First-principles data

[r²SCAN] Ru3Pd3Al5Sn (Cmm2): lattice parameter a = 4.359 Å, b-axis lattice constant = 13.09 Å, c-axis lattice parameter = 6.000 Å, theoretical density = 8.501 g/cc, mean NN distance = 2.587 Å, minimum first-shell distance around Al = 2.546 Å
[PBEsol] MgMnPd6 (I4mm): volume per atom = 14.6 Å³ per atom
[HSE06] Al4CO4 (Cmc21), +2.25% shear strain between [010] and [100]: mean NN distance = 1.799 Å, minimum first-shell distance around Al = 1.749 Å, longest Al bond length in the first coordination shell = 1.955 Å
[revTPSS] Mg2Zn3O5 (Imm2) (remark: doubtful: it includes the strain energy of another functional's geometry): E_form = -1.88 eV per atom
[PET-OMat-S (machine-learned potential)] NbFe2Au8 (C2/m) (remark: without LO-TO splitting): ω_max(Γ) = 182 cm-1
[HSE06+D3] tin disulfide (R-3m), -1.2% uniaxial strain along [1-100]: c-axis lattice parameter = 18.53 Å, theoretical density = 4.301 g/cc, mean NN distance = 2.540 Å, minimum first-shell distance around S = 2.540 Å, longest S bond length in the first coordination shell = 2.559 Å, mean lateral strain ε_lat = 0.280 % [experimental value: unstrained SnS2 (α): density 4.5 g/cm³]
[HSE06] Ca3GeO (Imma), +2.25% uniaxial strain along [010]: longest Ca bond length in the first coordination shell = 2.422 Å, mean lateral strain ε_lat = -0.376 %
[PBEsol] CuAuSn (I4/mmm): E_form = -0.13 eV per atom
[r²SCAN] TiGeO4 (I-4), +0.75% biaxial strain in the (001) plane: energy difference ΔE with respect to the unstrained lattice = 0.131 meV atom⁻¹, average in-plane stress (tensile positive) = 0.138 GPa
[PET-OMAD-S (machine-learned potential)] β-tellurium trioxide, -2.4% uniaxial strain along [0001], other dimensions held: energy difference ΔE with respect to the unstrained lattice = 4.810 meV atom⁻¹, uniaxial normal stress (compression negative) = -5.241 GPa
[r²SCAN] In3BP4 (R-3m), at 6 GPa: lattice parameter a = 3.605 Å, c-axis lattice parameter = 36.30 Å, theoretical density = 5.844 g/cc, mean NN distance = 2.512 Å, average B-site bond length (6 nearest neighbors) = 2.309 Å
[MACE-MPA-0 (machine-learned potential)] ZnCu2O3 (Cmmm): E_form = -0.76 eV per atom
[r²SCAN] ZrRuOsAl (F-43m): DOS near EF (about ±0.2 eV) = 0.825 states/eV per atom, average Fermi velocity = 3.862 10⁵ m/s, GH = 90.96 GPa, VRH Young's modulus = 239.5 GPa, c11 = 341.2 GPa, c12 = 155.7 GPa
[PBEsol] ordered Mg0.5Zn0.5Se (P-6m2): E_form = -0.81 eV per atom
[r²SCAN] NbCo3Si5 (I-4m2): DOS near EF (about ±0.2 eV) = 0.303 states/eV per atom, GH = 89.39 GPa, VRH Young's modulus = 232.3 GPa, c11 = 327.2 GPa, c12 = 110.7 GPa, c13 = 141.4 GPa
[rVV10] PtV2S2Se4 (C2/m): DOS near EF (about ±0.2 eV) = 0.263 states/eV per atom
[rev-vdW-DF2] TaNb2MoS8 (P-6m2), +4.5% uniaxial strain along [1-100], other dimensions held: DOS near EF (about ±0.4 eV) = 0.542 states/eV per atom, energy difference ΔE with respect to the unstrained lattice = 20.47 meV atom⁻¹, uniaxial normal stress (compression negative) = 7.539 GPa
[TASK] Pb4Sn2S3Te3 (P3m1): hole effective mass (harmonic mean over directions) = 0.201 mₑ
[r²SCAN] Mo5Ge3 (I4/mcm), -1.5% uniaxial strain along [001]: lattice parameter a = 9.884 Å, c-axis lattice parameter = 4.884 Å, theoretical density = 9.711 g/cc, mean NN distance = 2.550 Å, minimum first-shell distance around Ge = 2.442 Å, longest Ge bond length in the first coordination shell = 2.788 Å [experimental value: unstrained Mo5Ge3 (W5Si3 type, I4/mcm): a = 9.837, c = 4.973 Å]
[SevenNet-l3i5 (machine-learned potential)] ordered Sn0.4375Ge0.4375Si0.125 (P3m1): c44 = 16.28 GPa, ν_VRH = 0.343, empirically predicted hardness HV = 2.770 GPa, longitudinal wave velocity of the polycrystalline aggregate = 3.870 km/s, S-wave velocity of the polycrystalline material = 1.894 km/s, Debye characteristic temperature from elastic data = 207.8 K
[LAK] silver dicyanamide (Cmcm), +1% uniaxial strain along [001]: computed direct gap Eg,dir = 3.691 eV
[LDA] Zr2Ga3 (Cmcm): DOS near EF (about ±0.2 eV) = 0.459 states/eV per atom
[PBEsol] Ag2AsOF5 (Imm2), +2% biaxial strain in the (001) plane: median optical transition energy = 9.071 eV, energy difference ΔE with respect to the unstrained lattice = 2.274 meV atom⁻¹, average in-plane stress (tensile positive) = 1.378 GPa
[MS-B86bl] FeCoPd6 (P4/mmm), -2.25% biaxial strain in the (001) plane, other dimensions held: magnetic moment = 0.90 Bohr magnetons per atom
[AM05] RuAl2 (Fddd): volume per atom = 13.7 Å³ per atom
[MACE-MPA-0+D3(BJ) (machine-learned potential)] ordered Mg0.5Cd0.5S (P3m1): E_form = -1.09 eV per atom
[PBEsol+DMFT] Co2ZnGa (I4/mmm): largest long-lived d-shell local moment in the paramagnetic state = 0.842 μ_B, highest instantaneous on-site magnetic moment of the d electrons = 1.577 μ_B, m*/m_band = 2.203
[rev-vdW-DF2] Sr3C (Cmme), on the lattice of Ba3C: DOS near EF (about ±0.2 eV) = 1.010 states/eV per atom
[GAM] Mg5PdIn (P4/mmm): DOS near EF (about ±0.2 eV) = 0.343 states/eV per atom
[Hartree-Fock] Sb2SO6 (Ccce), on the lattice of Sb2SeO6: lowest photon energy hν with α ≥ 10 μm⁻¹ = 10.38 eV, optical reflectivity at a wavelength of 589 nm = 7.748 %, RI at 589 nm = 1.771, extinction coefficient κ (λ = 589 nm) = 0.000, RI at 193 nm = 1.898, extinction coefficient κ (λ = 193 nm) = 0.000
[HSE06] FeGa6Ge2 (P-62m): bulk modulus B = 84 GPa
[MACE-MPA-0 (machine-learned potential)] MoWCo4Ni2 (Cmmm): volume per atom = 11.7 Å³ per atom